{"formula": "MgPt5Zn4", "sg": "P4/mmm", "case": "(101) surface, 8.5 Å film", "xc": "DFT (LDA)", "vacuum work function [eV]": 4.68}
{"formula": "C1 Ni6 Zn2", "sg": "Fm3̄m", "case": "(111) surface, 16.6 Å film", "xc": "DFT-PBEsol", "vacuum work function [eV]": 5.28}
{"formula": "I6 Mg2 Mn1", "case": "neutral I-site vacancy (VI) in a sheet, 36-atom cell", "xc": "vdW-DF-C09", "vacuum work function [eV]": 3.71}
{"formula": "Al3 Au1 La3 Si2", "sg": "P6̄2m", "case": "(101̄0) surface, 12.5 Å film", "xc": "r2SCAN+SOC", "vacuum work function [eV]": 2.41}